{"compound": "amorphous InGaZnO4 cooled from the melt at 270 K/ps", "system": "O atom (neighbours In at 2.09 Å (which has 6 O), In at 2.10 Å (5 O), In at 2.30 Å (6 O)), 1 eV broadening applied, energies calibrated with the experimental ZnO peak, for defect-free quenched realization 8 after reorganising to a lower-energy structure", "method": "r2SCAN with half a core hole", "remark": "not checked against measurements; a learned potential made the glass", "absolute height of the 1st of 4 peaks in the oxygen K-edge absorption spectrum [Mb]": 1.12, "cross section at the 2nd of 4 maxima in the O K-edge NEXAFS [Mb]": 0.78, "O K-edge XANES peak cross-section (peak 3 of 4) [Mb]": 0.98, "absolute height of the 4th of 4 oxygen K-edge XAS peaks [Mb]": 0.51}
{"compound": "free-standing (101) slab of polar orthorhombic (Pca21) ZrO2 with 8 cation layers", "system": "polarization along c, NH substituted for O on both surfaces, 3 per surface per 37 Å² cell", "method": "PBEsol on r2SCAN+rVV10 geometries", "remark": "not checked against measurements; includes the effect of the field from its faces' net charge; the bare film is only metastable; it may have no barrier to the lower form; only metastable", "ΔE_rxn of the bare slab with NH3, evolving H2O, per O exchanged for NH (negative if exothermic) [eV]": 0.883}